Simulation summary

With HSE06 hybrid DFT, we obtain for SrZnBiF (space group P4/nmm) a theoretical widest gap near the Fermi level of 0.482 eV and a theoretical gap between filled and empty levels of 0.482 eV.
Calculations on a neutral Ga monovacancy (VGa) (site 4 of 6) in Ga3NPAs (space group #156) (36-site supercell) with HISS yield a theoretical widest gap near the Fermi level of 0.409 eV, a theoretical gap between filled and empty levels of 0.000 eV and a largest spin moment on one atom of 0.852 μB.